Simulation summary

## amorphous Si₀.₈Y₀.₂O₁.₆₃N₀.₁₈/GaN insulator-semiconductor interface
dielectric-dependent PBE0 results
remark: a learned potential made the glass
theoretical insulator gap: 7.560 eV

## Zr₃GeO₈(001) with an InNbO₄(010) overlayer
r²SCAN+rVV10 with HSE06 band edges results
valence offset (film less substrate): -0.01 eV
conduction offset (film less substrate): -0.86 eV

## Sc₂Te₃(001)/BaBiO₃(101̄) interface
r²SCAN+rVV10 results
work of separation: 1.46 J/m²
shortest distance across: 1.89 Å
interface dipole: 0.46 eV

## Pd(001) on Ta2O5(111) (B-type pentoxide structure)
r²SCAN+rVV10 with HSE06 band edges results
electron barrier: 1.58 eV

## interface between α-FeSi₂ and Si(001), with interfacial Li
r²SCAN with HSE06 band edges results
remark: this method failed its lab check
electron barrier: 0.63 eV
hole barrier: 0.49 eV

## interface between MgAu and Ge(110)
r2SCAN results
interface energy: 0.69 J/m²

## amorphous HfO₂ with a crystalline Ir₃Hf overlayer, with 4.5 O/nm² at the interface
r2SCAN results
remark: a learned potential made the glass; this method failed its lab check
effective work function: 4.824 eV

## Ir(001)/TiO₂(101) (anatase type) interface
r²SCAN+rVV10 with HSE06 band edges results
electron barrier: 0.44 eV